First-principles data

At the HSE06 (partly with r2SCAN force constants) + T-matrix and Boltzmann transport level, Sb on Si's site in 4H-SiC (P63mc) (4H polytype, hexagonal (h) Si site, charge +1, no free-carrier scattering, 1e20 defects/cm³, averaged over directions) (remark: the same calculation in r2SCAN missed its lab check on dopants that give free carriers; the defect's scattering is probably a little low; from a small supercell, whose images affect the defect strongly) shows a suppression of the phonon thermal conductivity at room temperature of 63 % and an excess thermal resistivity at room temperature of 3.6 m K/kW.